[r²SCAN+rVV10 with HSE06 band edges] CdI2-type PdTe2 (0001)/tetragonal SnO2 (110) contact (remark: this method failed a lab check: a barrier's change between two metals on one substrate): n-SBH = -0.281 eV, p-SBH = 3.13 eV
[r²SCAN+rVV10 with HSE06 band edges] cubic TbHg (110)/monoclinic BaBiO3 (111) contact (remark: this method failed a lab check: a barrier's change between two metals on one substrate; 4f levels left out): n-SBH = -0.436 eV, p-SBH = 1.02 eV
[r²SCAN+rVV10 with HSE06 band edges] cubic TiRu (111)/trigonal Ho2O2Se (0001) contact (remark: this method failed a lab check: a barrier's change between two metals on one substrate; 4f levels left out): n-SBH = 1.25 eV, p-SBH = 1.71 eV
[r²SCAN+rVV10 with HSE06 band edges] H-phase Ti2AlN (0001)/hexagonal InGaO3 (0001) contact (remark: this method failed a lab check: a barrier's change between two metals on one substrate): n-SBH = -0.181 eV, p-SBH = 3.48 eV
[r²SCAN+rVV10 with HSE06 band edges] monolayer PtSe2 on NbN(100) (remark: this method failed a lab check: a barrier's change between two contacts, against spectra): n-SBH = 0.629 eV, p-SBH = 1.11 eV
[r²SCAN+rVV10 with HSE06 band edges] TaN (10-11) (P-62m)/rhombohedral CdCN2 (01-12) contact (remark: this method failed a lab check: a barrier's change between two metals on one substrate): n-SBH = 1.78 eV, p-SBH = 1.81 eV
[r²SCAN with HSE06 band edges] Ta on InAlAs2(001) (remark: this method failed a lab check: a barrier's change between two contacts on one III–V crystal; this method failed a lab check: a barrier's change between two nitrides or other such compounds on Si or Ge): n-SBH = 0.512 eV, p-SBH = 0.848 eV
[r²SCAN+rVV10 with HSE06 band edges] Pnma TiSi(210) on P63mc AlN(10-10) (remark: this method failed a lab check: a barrier's change between two metals on one substrate): n-SBH = 2.80 eV, p-SBH = 2.85 eV